Relaxed structures from a DFT study of Cu on Ga's site at the threading edge (a-type) dislocation in GaN (P63mc)

They can include metastable forms and reference structures, such as a clean host or a free molecule. Learned potentials proposed many of the starting structures, and made any amorphous part.

The defect in the dipole's cell (CuGa339N340, charge +1, net moment 1 μB), relaxed in r2SCAN:
680
Lattice="27.1054 0 -0.0001 1.511 27.6512 -0.0001 0 0 10.3674" pbc="T T T"
Ga 4.125 4.726 0.003
Ga 7.865 4.743 0.003
Ga 17.971 9.799 0
Ga 21.075 9.764 0
Ga 24.168 9.845 -0.001
Ga 14.908 9.941 0
Ga 27.195 10.046 -0.001
Ga 11.895 10.132 0
Ga 19.518 12.53 0.001
Ga 22.581 12.555 0
Ga 16.495 12.687 0.001
Ga 13.501 12.898 0
Ga 10.528 13.13 -0.001
Ga 18.055 15.41 0.001
Ga 15.082 15.665 0.002
Ga 12.083 15.867 0.002
Ga 9.048 16.021 0.001
Ga 5.966 16.064 -0.001
Ga 22.411 18.113 0.007
Ga 16.743 18.416 0.009
Ga 13.709 18.608 0.004
Ga 4.371 18.801 -0.001
Ga 7.506 18.82 0
Ga 10.629 18.75 0.002
Ga 18.897 21.107 0.005
Ga 23.182 21.137 0.01
Ga 12.351 21.448 0
Ga 21.044 23.712 0.001
Ga 17.54 23.892 0.004
Ga 24.538 23.916 0.005
Ga 14.152 24.075 0
Ga 19.349 26.498 -0.001
Ga 15.946 26.658 0.001
Ga 26.139 26.666 0
Ga 12.557 26.834 -0.001
N 5.211 7.797 1.95
N 17.973 9.806 1.945
N 21.078 9.769 1.943
N 24.173 9.852 1.942
N 14.903 9.954 1.947
N 11.875 10.147 1.946
N 27.213 10.056 1.942
N 3.035 10.381 1.924
N 8.942 10.422 1.926
N 5.988 10.656 1.902
N 19.52 12.539 1.936
N 22.574 12.566 1.934
N 16.503 12.703 1.942
N 25.578 12.779 1.937
N 13.51 12.919 1.945
N 1.432 13.074 1.935
N 10.533 13.141 1.938
N 4.436 13.3 1.928
N 7.526 13.321 1.93
N 21.027 15.244 1.917
N 18.054 15.425 1.935
N 24.009 15.474 1.93
N 15.091 15.69 1.946
N 26.963 15.791 1.937
N 12.092 15.885 1.944
N 2.879 15.997 1.937
N 9.059 16.037 1.94
N 5.967 16.075 1.938
N 19.607 18.084 1.909
N 22.415 18.092 1.904
N 16.721 18.441 1.947
N 25.332 18.507 1.935
N 13.702 18.624 1.946
N 1.267 18.699 1.939
N 4.375 18.804 1.943
N 7.511 18.823 1.944
N 10.631 18.76 1.945
N 23.38 21.221 1.9
N 26.542 21.341 1.945
N 2.662 21.482 1.949
N 19.521 1.533 1.962
N 16.192 1.587 1.964
N 22.86 1.577 1.963
N 12.821 1.74 1.964
N 26.254 1.727 1.962
N 2.563 1.908 1.966
N 9.425 1.921 1.967
N 5.997 2.084 1.974
N 17.88 4.277 1.958
N 21.165 4.263 1.957
N 24.476 4.334 1.959
N 14.584 4.369 1.96
N 0.735 4.494 1.962
N 11.242 4.532 1.964
N 4.171 4.707 1.974
N 7.819 4.725 1.975
N 19.523 7.004 1.952
N 22.736 7.026 1.952
N 16.318 7.07 1.953
N 25.961 7.142 1.953
N 13.116 7.212 1.955
N 2.099 7.361 1.953
N 9.887 7.412 1.955
N 6.782 7.808 1.951
N 18.798 21.102 1.96
N 15.558 21.292 1.953
N 12.343 21.443 1.953
N 5.896 21.549 1.951
N 9.123 21.535 1.952
N 21.032 23.657 1.981
N 17.543 23.857 1.971
N 24.554 23.915 1.967
N 14.154 24.052 1.962
N 27.949 24.079 1.958
N 4.196 24.22 1.958
N 10.817 24.205 1.96
N 7.51 24.264 1.959
N 19.352 26.464 1.97
N 22.715 26.47 1.968
N 15.95 26.625 1.966
N 26.143 26.642 1.963
N 2.443 26.812 1.962
N 12.561 26.808 1.963
N 5.833 26.964 1.965
N 9.184 26.963 1.965
Ga 17.85 0.677 2.59
Ga 21.194 0.679 2.59
Ga 14.476 0.82 2.591
Ga 24.588 0.826 2.591
Ga 0.889 0.997 2.592
Ga 11.088 0.998 2.592
Ga 4.309 1.165 2.59
Ga 7.683 1.166 2.59
Ga 16.216 3.436 2.59
Ga 19.52 3.381 2.59
Ga 22.832 3.423 2.59
Ga 12.883 3.582 2.591
Ga 26.188 3.563 2.591
Ga 2.483 3.745 2.596
Ga 9.502 3.762 2.596
Ga 5.996 3.959 2.599
Ga 17.906 6.119 2.591
Ga 21.136 6.104 2.59
Ga 14.683 6.213 2.59
Ga 24.377 6.174 2.59
Ga 0.531 6.329 2.589
Ga 11.449 6.373 2.59
Ga 3.815 6.525 2.593
Ga 8.179 6.546 2.594
Ga 19.518 8.84 2.593
Ga 16.397 8.91 2.594
Ga 22.652 8.862 2.592
Ga 25.76 8.977 2.594
Ga 13.322 9.056 2.595
Ga 1.7 9.189 2.596
Ga 10.292 9.248 2.597
Ga 4.609 9.562 2.589
Ga 7.379 9.579 2.589
Ga 17.973 11.633 2.595
Ga 21.057 11.594 2.592
Ga 24.135 11.682 2.592
Ga 14.943 11.797 2.594
Ga 27.15 11.9 2.59
Ga 11.946 12 2.592
Ga 3.004 12.207 2.59
Ga 8.973 12.248 2.591
Ga 5.986 12.418 2.59
Ga 19.503 14.345 2.595
Ga 22.579 14.376 2.589
Ga 16.498 14.533 2.593
Ga 25.576 14.612 2.587
Ga 13.526 14.768 2.592
Ga 1.43 14.908 2.588
Ga 10.531 14.975 2.591
Ga 4.441 15.108 2.591
Ga 7.506 15.128 2.592
Ga 21.044 17.016 2.586
Ga 18.06 17.229 2.594
Ga 23.981 17.299 2.577
Ga 15.142 17.534 2.595
Ga 26.913 17.63 2.587
Ga 12.124 17.723 2.592
Ga 2.848 17.821 2.589
Ga 5.948 17.898 2.59
Ga 9.055 17.862 2.591
Ga 19.952 19.778 2.632
Ga 17.047 20.258 2.587
Ga 25.015 20.334 2.566
Ga 13.891 20.454 2.586
Ga 28.196 20.523 2.582
Ga 4.298 20.632 2.585
Ga 10.705 20.59 2.587
Ga 7.506 20.653 2.587
Ga 19.209 22.927 2.602
Ga 22.894 22.943 2.589
Ga 15.781 23.12 2.591
Ga 26.305 23.162 2.58
Ga 2.556 23.311 2.585
Ga 12.443 23.277 2.588
Ga 5.863 23.383 2.587
Ga 9.149 23.37 2.588
Ga 21.036 25.561 2.589
Ga 17.611 25.709 2.589
Ga 24.474 25.741 2.59
Ga 14.213 25.89 2.591
Ga 27.884 25.911 2.588
Ga 10.842 26.047 2.59
Ga 4.167 26.059 2.588
Ga 7.508 26.107 2.589
Cu 22.349 19.852 2.696
N 17.91 6.125 4.544
N 21.13 6.112 4.543
N 14.704 6.214 4.543
N 24.354 6.18 4.542
N 0.457 6.322 4.54
N 11.525 6.362 4.541
N 3.583 6.494 4.526
N 8.416 6.514 4.527
N 19.515 8.838 4.537
N 16.398 8.901 4.537
N 22.646 8.858 4.536
N 13.336 9.04 4.537
N 25.747 8.967 4.534
N 1.668 9.167 4.532
N 10.327 9.223 4.534
N 4.544 9.547 4.502
N 7.447 9.564 4.503
N 17.964 11.623 4.533
N 21.056 11.586 4.531
N 24.143 11.669 4.53
N 14.934 11.779 4.535
N 27.159 11.882 4.53
N 11.939 11.978 4.536
N 3.004 12.197 4.522
N 8.976 12.238 4.524
N 5.988 12.382 4.511
N 19.494 14.335 4.525
N 22.587 14.362 4.52
N 16.489 14.52 4.531
N 25.586 14.598 4.525
N 13.517 14.747 4.537
N 1.439 14.894 4.528
N 10.523 14.961 4.533
N 4.449 15.09 4.525
N 7.499 15.11 4.527
N 21.021 16.996 4.502
N 18.074 17.233 4.519
N 23.975 17.289 4.51
N 15.152 17.519 4.54
N 26.906 17.616 4.53
N 12.125 17.711 4.539
N 2.847 17.812 4.532
N 5.945 17.891 4.534
N 9.051 17.852 4.536
N 17.146 20.251 4.543
N 24.911 20.313 4.535
N 13.918 20.452 4.547
N 28.164 20.525 4.54
N 4.288 20.637 4.542
N 10.711 20.591 4.545
N 7.504 20.657 4.543
N 2.551 23.331 4.549
N 5.862 23.4 4.548
N 9.149 23.385 4.55
N 17.846 0.7 4.557
N 21.197 0.703 4.557
N 14.473 0.848 4.555
N 24.587 0.855 4.554
N 0.889 1.029 4.556
N 11.086 1.025 4.557
N 4.315 1.202 4.561
N 7.677 1.201 4.561
N 19.519 3.398 4.551
N 22.831 3.443 4.551
N 16.216 3.453 4.551
N 12.887 3.6 4.552
N 26.182 3.585 4.552
N 2.475 3.767 4.56
N 9.51 3.78 4.561
N 5.997 4.025 4.575
N 20.209 19.846 4.551
N 21.765 19.862 4.598
N 19.216 22.936 4.573
N 22.851 22.97 4.563
N 15.793 23.128 4.559
N 26.291 23.174 4.551
N 12.447 23.292 4.553
N 21.032 25.584 4.566
N 17.609 25.738 4.557
N 24.467 25.762 4.557
N 14.213 25.916 4.555
N 27.882 25.94 4.553
N 4.17 26.089 4.554
N 7.507 26.131 4.554
N 10.837 26.074 4.555
Ga 4.866 7.742 5.107
Ga 7.129 7.758 5.108
Ga 16.189 1.613 5.182
Ga 19.522 1.556 5.181
Ga 22.862 1.605 5.181
Ga 12.821 1.765 5.182
Ga 26.25 1.753 5.182
Ga 2.557 1.931 5.182
Ga 9.428 1.942 5.182
Ga 5.997 2.113 5.18
Ga 17.881 4.291 5.18
Ga 21.163 4.279 5.18
Ga 14.591 4.383 5.179
Ga 24.468 4.352 5.179
Ga 0.713 4.505 5.178
Ga 11.263 4.54 5.178
Ga 4.125 4.726 5.186
Ga 7.865 4.743 5.187
Ga 19.522 7.008 5.18
Ga 22.722 7.031 5.18
Ga 16.331 7.071 5.18
Ga 25.914 7.144 5.178
Ga 13.164 7.208 5.178
Ga 1.948 7.352 5.18
Ga 10.041 7.4 5.181
Ga 17.971 9.798 5.184
Ga 21.075 9.764 5.183
Ga 24.167 9.846 5.183
Ga 14.908 9.941 5.183
Ga 27.195 10.047 5.182
Ga 11.894 10.132 5.184
Ga 3.008 10.384 5.179
Ga 8.972 10.424 5.18
Ga 5.989 10.595 5.17
Ga 19.516 12.528 5.187
Ga 22.58 12.555 5.185
Ga 16.493 12.686 5.185
Ga 25.587 12.766 5.181
Ga 13.5 12.897 5.184
Ga 1.44 13.064 5.18
Ga 10.527 13.129 5.183
Ga 4.448 13.277 5.181
Ga 7.515 13.297 5.182
Ga 21.035 15.234 5.189
Ga 18.048 15.405 5.188
Ga 24.015 15.465 5.18
Ga 15.079 15.664 5.186
Ga 26.973 15.774 5.18
Ga 12.081 15.867 5.185
Ga 2.889 15.982 5.182
Ga 9.047 16.021 5.184
Ga 5.966 16.064 5.182
Ga 19.631 18.056 5.207
Ga 22.401 18.095 5.184
Ga 16.732 18.416 5.195
Ga 25.311 18.486 5.179
Ga 13.704 18.608 5.188
Ga 1.257 18.689 5.181
Ga 4.37 18.8 5.182
Ga 7.505 18.82 5.183
Ga 10.627 18.75 5.185
Ga 18.825 21.128 5.2
Ga 23.193 21.149 5.169
Ga 15.581 21.289 5.184
Ga 26.485 21.337 5.174
Ga 12.347 21.448 5.182
Ga 2.645 21.49 5.178
Ga 9.121 21.542 5.182
Ga 5.889 21.558 5.18
Ga 21.039 23.711 5.195
Ga 17.533 23.902 5.192
Ga 24.543 23.922 5.185
Ga 14.149 24.076 5.185
Ga 27.944 24.101 5.18
Ga 4.194 24.241 5.18
Ga 10.812 24.224 5.182
Ga 7.507 24.281 5.181
Ga 19.349 26.498 5.183
Ga 22.722 26.501 5.182
Ga 15.945 26.66 5.184
Ga 26.141 26.668 5.184
Ga 2.442 26.84 5.182
Ga 12.557 26.835 5.183
Ga 5.835 26.988 5.181
Ga 9.178 26.987 5.181
N 19.521 1.532 7.146
N 16.192 1.588 7.147
N 22.859 1.575 7.147
N 12.819 1.743 7.147
N 26.253 1.725 7.146
N 2.563 1.908 7.149
N 17.88 4.277 7.142
N 21.166 4.263 7.141
N 24.476 4.334 7.142
N 14.584 4.37 7.144
N 0.734 4.494 7.146
N 11.241 4.533 7.148
N 19.523 7.005 7.136
N 22.736 7.027 7.135
N 16.319 7.071 7.137
N 25.96 7.142 7.136
N 13.116 7.212 7.139
N 2.099 7.361 7.137
N 9.887 7.412 7.138
N 5.211 7.797 7.133
N 6.782 7.807 7.134
N 17.975 9.809 7.129
N 21.078 9.772 7.127
N 24.173 9.854 7.126
N 14.903 9.953 7.131
N 11.875 10.146 7.129
N 27.213 10.054 7.125
N 3.035 10.38 7.108
N 8.942 10.422 7.109
N 5.988 10.655 7.086
N 19.524 12.549 7.121
N 22.573 12.573 7.118
N 16.502 12.702 7.126
N 25.58 12.775 7.12
N 13.509 12.918 7.129
N 1.433 13.072 7.118
N 10.533 13.14 7.122
N 4.436 13.3 7.112
N 7.526 13.32 7.113
N 21.034 15.277 7.106
N 18.047 15.424 7.12
N 24.018 15.469 7.112
N 15.086 15.687 7.13
N 26.968 15.787 7.121
N 12.09 15.884 7.127
N 2.882 15.996 7.12
N 9.059 16.036 7.123
N 5.968 16.074 7.122
N 19.576 18.098 7.107
N 22.479 18.11 7.094
N 16.702 18.443 7.133
N 25.352 18.501 7.116
N 13.692 18.624 7.131
N 1.276 18.699 7.122
N 4.378 18.804 7.126
N 7.51 18.823 7.128
N 10.627 18.76 7.129
N 18.606 21.152 7.124
N 23.448 21.175 7.104
N 15.508 21.297 7.137
N 26.568 21.344 7.126
N 12.326 21.446 7.136
N 2.671 21.484 7.132
N 9.119 21.536 7.135
N 5.897 21.55 7.134
N 24.553 23.902 7.148
N 14.145 24.059 7.146
N 27.952 24.081 7.141
N 4.197 24.221 7.141
N 10.814 24.207 7.144
N 7.509 24.266 7.142
N 15.945 26.634 7.149
N 26.14 26.637 7.147
N 2.443 26.812 7.145
N 12.559 26.811 7.147
N 5.833 26.964 7.148
N 9.183 26.964 7.149
N 9.424 1.922 7.15
N 5.997 2.084 7.157
N 4.171 4.707 7.157
N 7.818 4.725 7.158
N 21.028 23.644 7.167
N 17.523 23.882 7.156
N 19.351 26.463 7.153
N 22.714 26.464 7.152
Ga 19.909 19.914 7.691
Ga 22.158 19.929 7.672
Ga 17.851 0.677 7.774
Ga 21.194 0.676 7.773
Ga 14.474 0.825 7.775
Ga 24.586 0.824 7.775
Ga 0.889 0.997 7.776
Ga 11.087 0.999 7.776
Ga 4.309 1.166 7.774
Ga 7.682 1.167 7.774
Ga 16.217 3.437 7.774
Ga 19.521 3.381 7.774
Ga 22.832 3.422 7.773
Ga 12.882 3.584 7.775
Ga 26.187 3.562 7.775
Ga 2.483 3.745 7.78
Ga 9.501 3.763 7.78
Ga 5.996 3.96 7.782
Ga 17.907 6.12 7.774
Ga 21.136 6.104 7.774
Ga 14.683 6.214 7.774
Ga 24.376 6.174 7.773
Ga 0.53 6.329 7.773
Ga 11.449 6.374 7.773
Ga 3.815 6.524 7.777
Ga 8.179 6.546 7.778
Ga 19.519 8.842 7.777
Ga 16.399 8.911 7.778
Ga 22.651 8.863 7.776
Ga 25.759 8.978 7.777
Ga 13.322 9.056 7.778
Ga 1.7 9.188 7.78
Ga 10.292 9.247 7.781
Ga 4.609 9.562 7.772
Ga 7.379 9.578 7.772
Ga 17.976 11.639 7.778
Ga 21.058 11.598 7.776
Ga 24.134 11.684 7.775
Ga 14.942 11.796 7.778
Ga 27.151 11.898 7.774
Ga 11.945 11.999 7.776
Ga 3.005 12.206 7.774
Ga 8.973 12.248 7.775
Ga 5.987 12.417 7.774
Ga 19.509 14.361 7.777
Ga 22.578 14.386 7.774
Ga 16.496 14.532 7.778
Ga 25.581 14.606 7.771
Ga 13.524 14.766 7.776
Ga 1.433 14.905 7.772
Ga 10.53 14.974 7.775
Ga 4.443 15.107 7.775
Ga 7.506 15.128 7.776
Ga 21.041 17.066 7.766
Ga 18.053 17.235 7.78
Ga 24.015 17.284 7.772
Ga 15.132 17.532 7.778
Ga 26.929 17.625 7.77
Ga 12.118 17.721 7.776
Ga 2.854 17.82 7.773
Ga 5.949 17.897 7.774
Ga 9.053 17.861 7.775
Ga 16.993 20.264 7.786
Ga 25.073 20.318 7.769
Ga 13.868 20.455 7.772
Ga 28.212 20.523 7.767
Ga 4.302 20.632 7.769
Ga 10.697 20.59 7.772
Ga 7.504 20.653 7.771
Ga 19.172 22.922 7.781
Ga 22.905 22.936 7.774
Ga 15.771 23.122 7.77
Ga 26.313 23.159 7.766
Ga 2.558 23.312 7.768
Ga 12.439 23.278 7.771
Ga 5.864 23.383 7.77
Ga 9.147 23.371 7.771
Ga 21.034 25.553 7.773
Ga 17.605 25.721 7.776
Ga 24.472 25.733 7.774
Ga 14.21 25.894 7.775
Ga 27.884 25.911 7.773
Ga 10.84 26.049 7.773
Ga 4.167 26.06 7.772
Ga 7.507 26.108 7.772
N 17.846 0.7 9.741
N 21.197 0.703 9.74
N 14.473 0.847 9.739
N 24.587 0.854 9.738
N 0.889 1.029 9.739
N 11.087 1.025 9.741
N 4.315 1.202 9.745
N 7.678 1.201 9.745
N 19.519 3.397 9.735
N 22.831 3.443 9.734
N 16.216 3.453 9.735
N 12.887 3.6 9.736
N 26.181 3.584 9.735
N 2.475 3.766 9.744
N 9.51 3.78 9.745
N 17.91 6.125 9.728
N 21.13 6.112 9.727
N 14.704 6.215 9.727
N 24.354 6.18 9.726
N 0.457 6.322 9.723
N 11.526 6.362 9.725
N 3.583 6.494 9.709
N 8.416 6.514 9.71
N 19.515 8.838 9.721
N 16.399 8.902 9.721
N 22.646 8.858 9.719
N 13.336 9.04 9.721
N 25.747 8.966 9.717
N 1.668 9.167 9.716
N 10.327 9.223 9.718
N 4.544 9.547 9.686
N 7.448 9.564 9.687
N 17.965 11.624 9.716
N 21.057 11.586 9.715
N 24.143 11.668 9.713
N 14.935 11.78 9.719
N 27.159 11.881 9.715
N 11.94 11.979 9.72
N 3.004 12.196 9.706
N 8.977 12.238 9.708
N 5.988 12.382 9.695
N 19.497 14.337 9.706
N 22.59 14.36 9.704
N 16.493 14.523 9.717
N 25.587 14.596 9.71
N 13.519 14.748 9.721
N 1.44 14.893 9.712
N 10.524 14.961 9.717
N 4.45 15.09 9.709
N 7.5 15.11 9.711
N 21.04 16.999 9.677
N 18.088 17.238 9.709
N 23.983 17.286 9.7
N 15.158 17.52 9.724
N 26.911 17.614 9.714
N 12.127 17.711 9.723
N 2.849 17.812 9.717
N 5.946 17.891 9.718
N 9.052 17.853 9.72
N 20.258 19.845 9.721
N 21.821 19.859 9.7
N 17.164 20.254 9.748
N 24.918 20.306 9.723
N 13.924 20.452 9.735
N 28.165 20.525 9.726
N 4.288 20.637 9.726
N 10.713 20.592 9.73
N 7.505 20.657 9.727
N 22.849 22.966 9.736
N 15.795 23.128 9.741
N 26.29 23.173 9.734
N 2.551 23.331 9.732
N 12.448 23.291 9.737
N 5.862 23.4 9.732
N 9.149 23.385 9.733
N 21.033 25.587 9.748
N 17.61 25.735 9.745
N 24.466 25.758 9.74
N 14.213 25.915 9.74
N 27.882 25.94 9.737
N 4.17 26.089 9.738
N 7.508 26.131 9.738
N 10.838 26.074 9.739
N 5.997 4.025 9.759
N 19.22 22.933 9.753
Ga 4.866 7.742 10.291
Ga 7.129 7.758 10.292
Ga 16.19 1.613 10.365
Ga 19.522 1.556 10.365
Ga 22.862 1.605 10.365
Ga 12.822 1.764 10.366
Ga 26.249 1.752 10.365
Ga 2.557 1.931 10.366
Ga 9.428 1.941 10.366
Ga 5.997 2.113 10.364
Ga 17.881 4.291 10.364
Ga 21.164 4.279 10.363
Ga 14.591 4.383 10.363
Ga 24.468 4.352 10.362
Ga 0.713 4.505 10.361
Ga 11.263 4.54 10.361
Ga 19.522 7.008 10.364
Ga 22.722 7.031 10.363
Ga 16.331 7.071 10.363
Ga 25.914 7.144 10.361
Ga 13.164 7.208 10.362
Ga 1.948 7.352 10.364
Ga 10.041 7.4 10.365
Ga 3.008 10.384 10.363
Ga 8.972 10.424 10.364
Ga 5.989 10.595 10.353
Ga 25.587 12.765 10.365
Ga 1.441 13.064 10.364
Ga 4.448 13.277 10.365
Ga 7.515 13.297 10.366
Ga 21.039 15.239 10.365
Ga 24.015 15.465 10.365
Ga 26.974 15.773 10.363
Ga 2.889 15.982 10.366
Ga 19.657 18.082 10.352
Ga 25.316 18.484 10.366
Ga 1.259 18.689 10.366
Ga 15.595 21.29 10.365
Ga 26.481 21.336 10.361
Ga 2.645 21.49 10.364
Ga 9.122 21.542 10.366
Ga 5.89 21.558 10.365
Ga 27.942 24.1 10.364
Ga 4.194 24.241 10.364
Ga 10.813 24.224 10.366
Ga 7.507 24.281 10.365
Ga 22.723 26.501 10.365
Ga 2.442 26.84 10.366
Ga 5.835 26.988 10.365
Ga 9.178 26.986 10.365
